[r2SCAN+rVV10] otherwise hydrogen-covered (110) surface of silicon, reaction Si2Cl6(g) → SiCl3* + SiCl3* (dissociative adsorption) at two bonded surface atoms (bare Si and bare Si), cell area 1.25 nm²: change in outward dipole moment per cell from the pre-reaction to the post-reaction surface (any gaseous product removed) = -0.27 e Å
[r2SCAN+rVV10] (0001) surface of β-Si3N4 terminated by OH (6.0 nm⁻²) and NH (6.0 nm⁻²), etch step (*N)2(*NH)Si(OH) + HF(g) + NH3(g) → (*N)2SiF(OH)···*NH2 + NH3(g) (HF adding across the Si-N back bond (to *NH), with NH3 as the proton's relay), cell area 1.50 nm² (remark: the surface is metastable, as it has a lower form): change in outward dipole moment per cell after the reaction step and removal of any gaseous product, relative to the surface before the step = 0.35 e Å
[r2SCAN+rVV10] fluorine-passivated Si0.5Ge0.5(100)-2×1 surface with a single F bonded to every dimer atom, etch step (*Ge)2(*GeF)SiF + H(g) → (*Ge)(*GeF)SiHF + *Ge• (H• breaking the Si-Ge back bond, from the Si side), at a site with one Si that starts bonded to F at 1.59, Ge at 2.38, Ge at 2.38 and Ge at 2.46 Å, whose 2.38 Å bond breaks, 1.22 nm² cell (remark: one random arrangement of the alloy): Δμ_z per cell (surface with adsorbed products − initial surface, z pointing out of the surface) = 0.12 e Å
[r2SCAN+rVV10] amorphous SiO2 with 4.1 OH per nm², etch step (*O)SiF3 + HCl(g) + NH3(g) → *OH + NH3(g) + SiClF3(g) (HCl breaking the last Si-O back bond, with NH3 as the proton's relay; once the site has reacted with 2 HF), at the Si that starts bonded to F at 1.56, F at 1.57, F at 1.57 and O at 1.60 Å, whose 1.60 Å bond breaks, 1.45 nm² cell (remark: one patch of a glass that a learned potential made; one site of one small amorphous model; the surface is metastable, as it has a lower form): change in outward dipole moment per cell after the reaction step and removal of any gaseous product, relative to the surface before the step = 0.17 e Å
[r2SCAN+rVV10] Ge(111) with a single hydrogen atom chemisorbed on each first-layer germanium atom, etch step (*Ge)SiH2F + H2O(g) → *GeH + SiH2F(OH)(g) (H2O breaking the last Si-Ge back bond), cell area 1.25 nm²: difference in outward supercell dipole between the transition state and the starting surface (TS minus surface) = 0.24 e Å, Hirshfeld atomic charge q(Ge) of the reacting atom at the TS = -0.08 e, Hirshfeld atomic charge q(Si) of the reacting atom at the TS = 0.45 e, Hirshfeld atomic charge q(O) of the reacting atom at the TS = -0.12 e, Hirshfeld atomic charge q(H) of the reacting atom at the TS = 0.11 e, change in outward dipole moment per cell after the reaction step and removal of any gaseous product, relative to the surface before the step = 0.07 e Å